Calculated properties

formula  space group  case  functional  result
Sc3CO2  C2/c  (110) surface  r2SCAN  surface energy σ 1.72 J/m²
Ir2KSb2  I4/mmm  -  r²SCAN+rVV10  theoretical density 8.97 g/cm³; energy above the convex hull of competing phases 40 meV/atom; cohesive energy of the solid 4.66 eV atom⁻¹; density of states at the Fermi level 0.33 per eV per atom
Cd2SnSiAs4  I-4  temperature: 300, mass of: Cd, mass: 65.4  Boltzmann equation in r²SCAN, with Cd's mass set to 65.4  coherence fraction κC/(κP + κC) at 300 K from r2SCAN BTE calculations with one element's mass modified 1.21 %; 4-phonon to total scattering rate ratio τ_4ph⁻¹/τ_tot⁻¹ for heat-carrying modes with one element's mass rescaled (phonon BTE, r2SCAN, 300 K) 14.0 %; Λ50 at 300 K (phonon BTE, r2SCAN, mass of one element changed) 153.5 nm; κL along a at 300 K (BTE, r2SCAN, one element's mass modified) 8.03 W/(m·K); κL along b at 300 K (r2SCAN, phonon BTE, modified mass for one element) 8.03 W/(m·K); lattice thermal conductivity along the c axis at 300 K (BTE, r2SCAN, one element's mass modified) 7.27 W/(m·K)
Mg2CdTeS2  Cmc21  -  r²SCAN+rVV10  net magnetization 0.00 μB per atom
AgAl3Sr2  Cm  -  r2SCAN  E_form -0.28 eV atom⁻¹
Mg5SnY6  Cmmm  -  r2SCAN  cell volume per atom 27.2 Å³/atom
BiRe2O6  C2/c  (401) surface  r2SCAN  surface energy σ 1.28 J/m²
Cs4KLiGa2F12  R-3m  -  r²SCAN with independent particles and HSE06's gap, at 589 nm  refractive-index anisotropy Δn at 589 nm (when below the direct energy gap) 0.001; n at 589 nm (for ħω < direct Eg) 1.49